Tm2GeTe(10-17) surface in R-3m, No. 166 / r²SCAN / work function 4.27 eV
Sc5Si3(10-12) surface in P63/mcm, No. 193 / r²SCAN / work function 3.72 eV
Ag3Al(103) surface in P4/nmm, No. 129 / r²SCAN / work function 4.27 eV
B-phase VO2(001) surface / r2SCAN+U+rVV10 / work function 6.19 eV [experimental value: VO2 (P21/c): work function = 4.81 eV]